[r2SCAN+rVV10] bare m-ZrO2(-111), etch step F2(g) → F (on 1 O and 1 Zr) + F (on 1 Zr) (F2 breaking its F-F bond), 1.33 nm² surface cell: highest occupied level of the slab (before the step, relative to vacuum) = -6.88 eV, lowest unoccupied level of the slab (before the step, relative to vacuum) = -2.72 eV, change in the cell's outward dipole (with the products adsorbed, from the surface before the step) = -0.34 e Å
[HSE06 (relaxed in HSE06)] (O2)_i in amorphous In–Ga–Zn–O (In:Ga:Zn = 1:3:6), cavity-adjacent site, triplet η¹-O2 on Zn when q = 0, r(Zn–O) = 2.32 Å, terminal O not metal-coordinated, EC − EF = 0, relative to O2(g) (remark: a learned potential made the glass; not checked against measurements, and a related check on crystals missed; without dispersion; one site in one model): formation energy (charge 0) = 1.08 eV, formation energy (charge -1) = -0.12 eV
[rev-vdW-DF2//r2SCAN+rVV10] methylated a-SiO2 (SiOCH model) with 2.8 Si-CH3 and 1.4 OH per nm², reaction AcOH → OAc* + H* (by O-H scission, opening one of the surface's Si-O bonds; AcOH = acetic acid), 1.45 nm² supercell (remark: r2SCAN+rVV10 missed its lab check on barriers; a lower, reacted state exists; one patch of a glass that a learned potential made; the slab may have a lower form): activation barrier (from the adsorbed state) = 1.65 eV
[HSE06 + transition-state theory with a kT/h prefactor] oxygen vacancy (V_O) close to the interface between amorphous SiO2 and amorphous InGaZnO4 (model 2), 1.2 Å into the amorphous InGaZnO4 from interface 1, total charge +1, reaction: H in the O vacancy → the vacancy + H on a nearby anion (remark: one path at one site in one model; not checked against measurements): log10 of the zero-point-corrected forward rate per second (at 125 °C) = -3.2, log10 of the zero-point-corrected forward rate per second (at 400 °C) = 3.6
[r2SCAN+rVV10] shorted FeCAP made of (001)-oriented Pca21 Hf0.5Zr0.5O2 and Mo(110) electrodes, 8 cation planes thick, ordered alloy, bcc Mo strained to fit the film, single domain, polarization counted from cubic fluorite, with Si in place of all the outermost cations at its top interface (remark: not checked against measurements; an interface reacted; such voltages were far off in lab checks, mostly with the wrong sign): built-in voltage (top electron barrier minus bottom, at zero displacement field) = -0.34 V
[RPBE//rev-vdW-DF2] reaction Mo(EtCp)* + H* → Mo* + EtCpH* on Mo(110), EtCpH: 1-ethylcyclopentadiene (remark: this method puts whole depositions too far uphill): reaction energy (each species adsorbed separately) = 0.48 eV
[scalar-relativistic r2SCAN] two-atom system of uncharged V and Sr in free space, lowest state found, E_int/Vnn, with Vnn the nuclear repulsion energy (remark: not checked against measurements; r2SCAN's free V atom has a configuration that isn't the lowest in CCSD(T)): screening function (0.9 Å apart) = 0.0139, screening function (1 Å apart) = 0.00984, screening function (1.1 Å apart) = 0.00695, screening function (1.2 Å apart) = 0.00495, screening function (1.3 Å apart) = 0.00352, screening function (1.4 Å apart) = 0.00248
[r2SCAN meta-GGA] amorphous oxide with a metal composition of In:Ga:Zn = 4:2:3, O atom (bonded to 1 In and 2 Ga; 3.79 Å from the defect) at an O vacancy holding one H (charge +1; as H on metal; the missing O was bonded to 2 In and 1 Zn; nearest metals In at 2.0 Å, Zn at 2.1 Å, In at 2.1 Å, Ga at 3.5 Å and In at 3.5 Å) (remark: not checked against measurements; a learned potential made the glass; without the cell's charged background, about 0.2 eV higher per unit of positive charge; with the core hole its sign may differ): initial-state O 1s binding-energy shift (relative to its element's mean in the defect-free film) = 0.84 eV, initial-state O 1s binding-energy shift (relative to the same atom without the defect) = 0.04 eV
[harmonic transition-state theory on optB88-vdW//rev-vdW-DF2] the reaction CHCHCHC* → CHCHCC* + H* on Si-terminated CoSi2(111) (remark: the same calculation in rev-vdW-DF2 missed its lab check on barriers): log10 of the forward rate constant in s⁻¹ (200 °C) = -1.6, log10 of the forward rate constant in s⁻¹ (300 °C) = 1.1, log10 of the forward rate constant in s⁻¹ (400 °C) = 2.9, log10 of the backward rate constant in s⁻¹ (300 °C, per site at unit coverages) = 5.3
[r2SCAN+rVV10] F substituting for Te in free-standing monolayer 2H-MoTe2 (remark: a lower bound, as the guest's own compounds aren't counted; not checked against measurements): formation energy when neutral (Mo-rich, with F from F2 gas) = -1.61 eV, formation energy when neutral (Te-rich, with F from F2 gas) = -1.28 eV
[r2SCAN meta-GGA] amorphous oxide with a metal composition of In:Ga:Zn = 1:3:2, O atom (bonded to 2 Ga and 1 Zn; 3.19 Å from the defect) at interstitial H (charge -1; as a hydroxyl; nearest metals Zn at 2.4 Å, In at 2.7 Å, Ga at 2.7 Å, Zn at 2.7 Å and In at 2.8 Å) (remark: such values missed their lab check; a learned potential made the glass; metals trap two of the electrons, and in HSE06 such forms are almost never as stable as charge +1; includes a lasting rearrangement of the glass; the sign means little, as η is near 1): quadrupole coupling C_Q of ¹⁷O = -3.85 MHz, field-gradient asymmetry η = 0.93
[LAK] KCu4Se3 in P4/mmm, r2SCAN structure: mean Fermi velocity = 3.30 ×10⁵ m/s
[rev-vdW-DF2//r2SCAN+rVV10] OH-terminated a-WO3 (4.1 OH/nm²) as a model for tungsten native oxide, reaction Ru(tmm)(CO)3 → C7H5O3Ru* + H* (by C-H scission; Ru(tmm)(CO)3 = tricarbonyl(trimethylenemethane)ruthenium), 1.46 nm² supercell (remark: not checked against measurements; one patch of a glass that a learned potential made): reaction energy (from the separated reactants to the adsorbed products) = 0.88 eV
[optB88-vdW//rev-vdW-DF2] AlCpI2 adsorbed on Al/Rh-terminated RhAl(110) (remark: the same calculation in rev-vdW-DF2 missed its lab check; some starts fell apart, so it may be short-lived): adsorption energy (negative if bound) = -2.97 eV, formation energy (against Al(s), CH4(g), HI(g) and H2(g)) = 0.72 eV
[r2SCAN+rVV10] one copper atom on an unsupported 1T-phase HfSe2 monolayer with one selenium vacancy on the upper side, at the saddle point for penetration through the sheet (remark: the spin state depends on the k-mesh): Hirshfeld moment of Cu = 0.00 μB, net spin moment = 1 μB
[ωB97M-V/SMD//B3LYP-D4] H3PO4-facilitated splitting of the Si–N linkage of Si(NH2)3-NHSiH3 (a molecular model of silicon nitride) by water in aqueous media, explicit solvation by 3 further H2O, 1 mol dm⁻³ etchant, by an associative mechanism (remark: this method missed its lab check): electronic energy of the third intermediate relative to the separated reactants (adduct) = -152.5 kJ/mol, electronic energy of the fourth transition state relative to the separated reactants (H transfer) = -116.3 kJ/mol, electronic energy of the fourth intermediate relative to the separated reactants (adduct) = -119.7 kJ/mol, electronic energy of the fifth transition state relative to the separated reactants (H transfer) = -108.8 kJ/mol, electronic energy of the fifth intermediate relative to the separated reactants (adduct) = -127.1 kJ/mol, electronic energy of the sixth transition state relative to the separated reactants (Si-N breaks) = -87.1 kJ/mol
[B3LYP-D4/C-PCM] third transition structure along the Si–N scission pathway for the aqueous reaction of HF with silicon nitride modeled as a Si(NH2)(OH)2-N(SiH3)2 cluster, 3 further explicit waters, etchant at 1 mol/L, associative path; at this point: 2 H transfers: Si-N distance (bond to the leaving group) = 2.017 Å, magnitude of the imaginary frequency = 880 cm-1
[r2SCAN+rVV10 on rev-vdW-DF2 geometries] Ir(111) (clean surface), ordered monolayer of the thiol C12H26S (R-SH → RS* + ½ H2, R = dodecyl) (remark: this kind of calculation missed its lab check): packing density with the lowest energy per molecule (out of 3.93, 4.49 and 5.24) = 3.93 molecules/nm²
[ωB97M-V//ωB97X-D3(BJ)] CaH⁺ formation from gas-phase CaH2 (e⁻ + CaH2 → CaH⁺ + H + 2e⁻) (remark: not checked against measurements): thermochemical threshold energy at 0 K = 8.22 eV
[rev-vdW-DF2] EtI adsorbed on bare β-Mo2N(001), coverage 0.69 per nm², reacted: split into C2H5 (on Mo) and I (on Mo), 1 I-C bond opened (remark: the same calculation in r2SCAN+rVV10 missed its lab check; the surface is metastable, as it has a lower form; other products may be lower): reactive adsorption energy from the gas (negative if exothermic) = -3.04 eV
[r2SCAN+rVV10] clean (110) face of GaAs, reaction AsH3(g) → AsH2* + H* (dissociative adsorption; AsH2 goes to the Ga atom and H to the As atom) at two bonded surface atoms (bare Ga and bare As), 1.35 nm² surface cell: Bader charge of the reacting Ga atom at the transition state = 0.72 e, Bader charge of the reacting H atom at the transition state = 0.01 e
[r2SCAN meta-GGA] the Σ33 (225)[1-10] symmetric tilt grain boundary in fcc Al (remark: not checked against measurements; a lower structure may exist; may depend on the cell's size): work of separation to the crystal's plain, relaxed faces = 1.75 J/m²
[PBE0-D3(BJ)//ωB97X-D3(BJ)] ligand-exchange pathway from MoF6 + Al(CH3)2Cl to MoClF5 + Al(CH3)2F in the gas phase (remark: not checked against measurements): reaction enthalpy at 298 K = 5.3 kJ/mol
[PBEsol (partly with r2SCAN force constants) + T-matrix and Boltzmann transport] tetragonal germanium(IV) oxide, P(Ge), +1 charge state, 1 × 10²⁰ defects per cm³, excluding phonon scattering by free carriers (remark: the same calculation in r2SCAN missed its lab check on dopants that give free carriers; the defect's scattering is probably a little low): lattice thermal conductivity at 300 K (perpendicular to c) = 33.0 W/(m K), lattice thermal conductivity at 300 K (along c) = 53.2 W/(m K)
[ωB97M-V/SMD//B3LYP-D4] the aqueous cleavage of the Si-O bond of Si(OH)3-OSiH3 (a cluster model of SiO2) by F⁻, 4 further explicit waters, etchant at 1 mol/L, associative path (remark: this method missed its lab check): Gibbs energy of the reactant complex relative to the separated reactants (25 °C) = 7.6 kJ/mol, Gibbs energy of the first transition state relative to the separated reactants (Si-F forms, 25 °C) = 34.3 kJ/mol, Gibbs energy of the intermediate relative to the separated reactants (adduct, 25 °C) = 19.4 kJ/mol, Gibbs energy of the second transition state relative to the separated reactants (Si-O breaks, 25 °C) = 55.7 kJ/mol, Gibbs energy of the product complex relative to the separated reactants (25 °C) = 25.2 kJ/mol
[optB88-vdW//rev-vdW-DF2] I-covered W(110) surface (atomic I adlayer), surface cell area 1.14 nm²: mean formation energy per adsorbate (6.1 per nm², against I2(g)) = -2.26 eV, mean formation energy per adsorbate (7.0 per nm², against I2(g)) = -2.16 eV, mean formation energy per adsorbate (7.9 per nm², against I2(g)) = -1.93 eV
[RPBE on r2SCAN geometries] TiTaN2 in I4_1/amd, Ni(i), atomically ordered alloy (remark: not checked against measurements): solution energy (against bulk Ni) = 5.62 eV
[HSE06 hybrid DFT] indium gallium zinc oxide in P2/m, F(O)–F(i) pair, Ga and Zn ordered in rows, charge +2, spin 1, on the O site with 2 Ga and 2 Zn at a mean 1.99 Å, about C1 symmetry, nucleus: O with 1 Ga at 1.82 Å and 2 Zn at 2.10 to 2.13 Å, 5.79 Å from the atom with the most spin (remark: the defect's images may have set the spin's place): principal ¹⁷O hyperfine value (smallest in size) = 15.2 MHz, principal ¹⁷O hyperfine value (middle in size) = 15.4 MHz, principal ¹⁷O hyperfine value (largest in size) = -103 MHz, core-polarization part of the isotropic ¹⁷O hyperfine coupling = 34.4 MHz
[r2SCAN+rVV10] free-standing (101) slab of tetragonal (P42/nmc) Hf0.5Zr0.5O2 with 5 cation layers, Miller indices referred to a 3.6 × 3.6 × 5.2 Å cell, alternating Hf and Zr planes, 3 HCl adsorbed per 45 Å² cell on each surface (remark: not checked against measurements; it may have no barrier to the lower form; sensitive to the arrangement of H; only metastable): effective coordination number in cation layer 1 (counted from the face with the higher vacuum level) = 6.2, effective coordination number in cation layer 2 (counted from the face with the higher vacuum level) = 6.2, effective coordination number in cation layer 3 (counted from the face with the higher vacuum level) = 6.3, effective coordination number in cation layer 4 (counted from the face with the higher vacuum level) = 6.2, effective coordination number in cation layer 5 (counted from the face with the higher vacuum level) = 6.0
[r2SCAN+rVV10] a shorted capacitor of polar (Pca21) Hf0.5Zr0.5O2 (001) between W(110) electrodes, 8 cation planes thick, ordered alloy, bcc W strained to fit the film, abrupt single-domain model, polarization counted from cubic fluorite, with Y in place of all the outermost cations and 1/2 O removed for each outermost cation at its top interface, polarized toward the top interface (remark: not checked against measurements): out-of-plane electric field in the film (negative if it opposes the polarization) = -2.3 MV/cm
[PBE0-D3(BJ)//ωB97X-D3(BJ)] prereaction adduct in the vapor-phase silylation AlCl3 + SiH2Cl2 → Al(SiHCl2)Cl2 + HCl, spin singlet (remark: not checked against measurements): enthalpy at 298 K relative to the separated reactants = -45.8 kJ/mol
[r2SCAN+rVV10] bare Ru(0001), reaction Hf(NMe2)4 → C8H23HfN4* + H* (by C-H scission; Hf(NMe2)4 = tetrakis(dimethylamido)hafnium) at a full inhibitor layer of trichloro(propyl)silane (bound by Si(nPr)Cl3 → SiC3H7Cl* + 2 Cl*; 1.3 per nm²), less one molecule per cell,, 1.57 nm² cell (remark: the inhibitors move aside, over an unknown barrier): Bader charge of the reacting Ru atom at the transition state = 0.07 e, Bader charge of the reacting C atom at the transition state = 0.21 e, Bader charge of the reacting H atom at the transition state = -0.04 e